DFT results

With r²SCAN, we obtain for Cr2MnNi9 (P4/mmm) a permittivity at 633 nm (ε1) of 8.6 and a permittivity at 633 nm (ε2) of 30.
With r²SCAN, we obtain for CsCo2S2 (I4/mmm) a permittivity at 633 nm (ε1) of 7.8 and a permittivity at 633 nm (ε2) of 3.6.
With r²SCAN, we obtain for MnS2 (Pnnm) a permittivity at 633 nm (ε1) of 6.9 and a permittivity at 633 nm (ε2) of 14.
With r2SCAN+rVV10, we obtain for ScPSe3 (R-3) a permittivity at 633 nm (ε1) of 6.0 and a permittivity at 633 nm (ε2) of 1.0.
With r²SCAN, we obtain for ordered Sc3Ga0.5Al0.5 (P4/mmm) a permittivity at 633 nm (ε1) of -5.8 and a permittivity at 633 nm (ε2) of 17.
Calculations on V2Ga3Al4 (C2/m) with r²SCAN yield a permittivity at 633 nm (ε1) of 17 and a permittivity at 633 nm (ε2) of 33.
With r²SCAN, we obtain for Pd7ZnSb2Te2 (I4/mmm) a permittivity at 633 nm (ε1) of -13 and a permittivity at 633 nm (ε2) of 17.
With r²SCAN, we obtain for La2CoInGa (P4/mmm) a permittivity at 633 nm (ε1) of -1.6 and a permittivity at 633 nm (ε2) of 16.
With r²SCAN, we obtain for La2RhSn6 (Amm2) a permittivity at 633 nm (ε1) of 2.1 and a permittivity at 633 nm (ε2) of 19.
With r²SCAN, we obtain for TiNi2Al3 (P4/mmm) a permittivity at 633 nm (ε1) of -2.7 and a permittivity at 633 nm (ε2) of 19.
With r²SCAN, we obtain for MgPd6As2 (C2/m) a permittivity at 633 nm (ε1) of -7.1 and a permittivity at 633 nm (ε2) of 16.
With r²SCAN, we obtain for Au2AgGa (P4/mmm) a permittivity at 633 nm (ε1) of -16 and a permittivity at 633 nm (ε2) of 15.
Calculations on Ca3Ir2Si3 (Cmcm) with r²SCAN yield a permittivity at 633 nm (ε1) of 0.27 and a permittivity at 633 nm (ε2) of 11.
With r²SCAN, we obtain for PdAu2Zn7 (P3m1) a permittivity at 633 nm (ε1) of -19 and a permittivity at 633 nm (ε2) of 8.9.
Calculations on Sc4HfNi5 (P4/mmm) with r²SCAN yield a permittivity at 633 nm (ε1) of 0.51 and a permittivity at 633 nm (ε2) of 7.2.
With r²SCAN, we obtain for HfZrZn2In (Amm2) a permittivity at 633 nm (ε1) of 3.6 and a permittivity at 633 nm (ε2) of 21.
Calculations on YPd2Si (Pnma) with r²SCAN yield a permittivity at 633 nm (ε1) of 1.5 and a permittivity at 633 nm (ε2) of 23.
Calculations on CaZnBi2 (P4/nmm) with r2SCAN+rVV10 yield a permittivity at 633 nm (ε1) of 12 and a permittivity at 633 nm (ε2) of 13.
With r²SCAN, we obtain for LaMg2Ir2 (I4/mmm) a permittivity at 633 nm (ε1) of 5.4 and a permittivity at 633 nm (ε2) of 26.
Calculations on ScMg3 (P4/mmm) with r²SCAN yield a permittivity at 633 nm (ε1) of -5.2 and a permittivity at 633 nm (ε2) of 15.
With r²SCAN, we obtain for MgZn5Ga6 (P2/m) a permittivity at 633 nm (ε1) of -45 and a permittivity at 633 nm (ε2) of 29.
With r²SCAN, we obtain for LaPd2Si (Cmcm) a permittivity at 633 nm (ε1) of -0.33 and a permittivity at 633 nm (ε2) of 12.
Calculations on WRu2Ir (Cmcm) with r²SCAN yield a permittivity at 633 nm (ε1) of 18 and a permittivity at 633 nm (ε2) of 36.
Calculations on ScHfInAl (P4mm) with r²SCAN yield a permittivity at 633 nm (ε1) of 1.3 and a permittivity at 633 nm (ε2) of 16.
Calculations on MnCu3 (Pm-3m) with r²SCAN yield a permittivity at 633 nm (ε1) of 1.1 and a permittivity at 633 nm (ε2) of 13.
With r²SCAN, we obtain for ZrRhCu (Imm2) a permittivity at 633 nm (ε1) of 9.7 and a permittivity at 633 nm (ε2) of 16.
With r²SCAN, we obtain for ZrTaNb2 (P4/mmm) a permittivity at 633 nm (ε1) of -8.4 and a permittivity at 633 nm (ε2) of 13.
With r²SCAN, we obtain for Sr2NiPd3Ge4 (P-4m2) a permittivity at 633 nm (ε1) of -9.0 and a permittivity at 633 nm (ε2) of 11.
With r²SCAN, we obtain for CaY2Al6 (P6/mmm) a permittivity at 633 nm (ε1) of 4.5 and a permittivity at 633 nm (ε2) of 23.
Calculations on Ag4Ge2Te5 (R-3m) with r2SCAN+rVV10 yield a permittivity at 633 nm (ε1) of 15 and a permittivity at 633 nm (ε2) of 23.
With r²SCAN, we obtain for LaZn3Ge (Cmcm) a permittivity at 633 nm (ε1) of 2.8 and a permittivity at 633 nm (ε2) of 21.
Calculations on ZrPtIn2 (Cmcm) with r²SCAN yield a permittivity at 633 nm (ε1) of 2.5 and a permittivity at 633 nm (ε2) of 24.